According to r2SCAN+rVV10//rev-vdW-DF2, the reaction Rh(acac)(cod)* → Rh(acac)* + cod* on Rh(211) precovered with 7.9 NH per nm² (1.78 nm² cell, acac: acetylacetonate, cod: 1,5-cyclooctadiene) (remark: the same calculation in rev-vdW-DF2 missed its lab check on clean surfaces' barriers; the surface itself rearranges; the path may rise further; only an estimate, as no saddle converged; the slab's lower magnetic state isn't used) has an activation barrier from the adsorbed reactant of 1.72 eV and an energy of the transition state relative to the gas-phase reactant of 0.09 eV.